Simulation summary

| crystal | case | theory | remark | integrated IR absorption intensity per cell, polarised along the surface normal [km/mol] |
|---|---|---|---|---|
| otherwise clean Si(001)-2×1 | band of the twist of SiH2 bonded to Ge and Si (one mode per cell) at the reacting site before the step SiH2* → SiH* + H* (bridging neighbouring atoms of two dimers in one row (Si and Ge)), 2.4 nm² cell | DFT-PBEsol | not checked against measurements | 0.1 |